{"compound": "MgLu", "space_group": "R-3m, no. 166", "method": "rev-vdW-DF2", "mean density of states in a window of roughly ±0.4 eV centred on EF [states/eV per atom]": 0.938}
{"compound": "Sn3WO8", "space_group": "Immm", "method": "RPBE", "mean density of states in a window of roughly ±0.4 eV centred on EF [states/eV per atom]": 0.222}
{"compound": "Ru2AlSi", "space_group": "P4/mmm, no. 123", "method": "r2SCAN", "mean density of states in a window of roughly ±0.4 eV centred on EF [states/eV per atom]": 0.358}
{"compound": "Li2AlZn", "space_group": "Pmma, no. 51", "system": "periodic 2/2 multilayer", "method": "PBEsol", "mean density of states in a window of roughly ±0.4 eV centred on EF [states/eV per atom]": 0.231, "modulus of rigidity (Hill average) [GPa]": 42.15, "Young's modulus E in the Hill approximation [GPa]": 98.41, "Hill-averaged Poisson ratio": 0.167, "isotropic aggregate VP [km/s]": 5.915, "polycrystalline transverse sound velocity [km/s]": 3.739}
{"compound": "pyrite-type rhodium diselenide", "space_group": "Pa-3, no. 205", "method": "PBEsol", "mean density of states in a window of roughly ±0.4 eV centred on EF [states/eV per atom]": 0.657, "modulus of rigidity (Hill average) [GPa]": 59.33, "Young's modulus E in the Hill approximation [GPa]": 155.3, "C11 [GPa]": 239.3, "C12 [GPa]": 83.28, "C44 [GPa]": 49.35}
{"compound": "Zr2NbB6", "space_group": "R-3m, no. 166", "method": "PBEsol", "mean density of states in a window of roughly ±0.4 eV centred on EF [states/eV per atom]": 0.196, "modulus of rigidity (Hill average) [GPa]": 234.9, "Young's modulus E in the Hill approximation [GPa]": 544.9, "highest phonon frequency at q = 0 for the cell used in the calculation [cm-1]": 794.0, "excess enthalpy over a mechanical mixture of P6/mmm ZrB2 and P6/mmm NbB2 [meV atom⁻¹]": -2.343, "Hill-averaged Poisson ratio": 0.160}
{"compound": "InW3", "space_group": "Fm-3m, no. 225", "method": "PW91", "mean density of states in a window of roughly ±0.4 eV centred on EF [states/eV per atom]": 0.828}
{"compound": "OsC2", "space_group": "Immm, no. 71", "system": "fixed OsB2 cell", "method": "r2SCAN+rVV10", "mean density of states in a window of roughly ±0.4 eV centred on EF [states/eV per atom]": 0.272}
{"compound": "rock-salt ScN", "space_group": "Fm-3m", "method": "LDA (VWN)", "mean density of states in a window of roughly ±0.4 eV centred on EF [states/eV per atom]": 0.041}
{"compound": "Pd (palladium)", "method": "LDA", "remark": "doubtful", "mean density of states in a window of roughly ±0.4 eV centred on EF [states/eV per atom]": 1.576}
{"compound": "Hf3NbC4", "space_group": "Pm-3m, no. 221", "method": "PBE", "mean density of states in a window of roughly ±0.4 eV centred on EF [states/eV per atom]": 0.214}
{"compound": "pyrite-type osmium diselenide", "method": "PBE", "remark": "doubtful", "mean density of states in a window of roughly ±0.4 eV centred on EF [states/eV per atom]": 0.085}